DFT results

FeY8 (space group P-62m) by HSE06 → theoretical electronic band gap 0.00 eV
O6Pb2ScTa (space group I4/m) by r2SCAN → theoretical electronic band gap 2.83 eV
FeGa (space group Pm-3m) by LDA+SOC → theoretical electronic band gap 0.00 eV
GaInS2Se (space group Cm) by HSE12 → theoretical electronic band gap 1.67 eV
Mg3WN4 (space group C2/m), +0.5% biaxial strain in the (001) plane by RS-DDH → theoretical electronic band gap 3.39 eV
I3OP (space group Pmn21), +1% uniaxial strain along [001] by DD-RSH-CAM (remark: doubtful: the differences between the cells may be largely numerical noise or rounding) → theoretical electronic band gap 4.41 eV
MgIrF6 (space group R-3) by PBEsol → theoretical electronic band gap 0.00 eV
CuMgO2 (space group I4mm), on the lattice of MgSnO2 by r2SCAN+D3(BJ) → theoretical electronic band gap 0.00 eV